{"compound": "reduced-density amorphous InGaZnO₄ (ρ = 5.24 g cm⁻³)", "system": "Ga atom (neighbours O at 1.88, 1.88 and 1.88 Å; H at 1.67 Å; nearest metal In at 3.07 Å; 1.67 Å from the defect) at an O vacancy holding one H (charge +1; as H on metal; the missing O was bonded to 1 In, 2 Ga and 1 Zn; nearest metals Ga at 2.0 Å, Ga at 2.0 Å, Zn at 2.1 Å, In at 2.4 Å and Zn at 3.7 Å)", "method": "LAK ΔSCF on r2SCAN geometries", "remark": "not checked against measurements; a learned potential made the glass; the structure isn't a minimum in HSE06; without the cell's charged background, about 0.2 eV higher per unit of positive charge", "Ga 2p core-level shift (CLS) from the mean Ga binding energy in the pristine film [eV]": 0.22}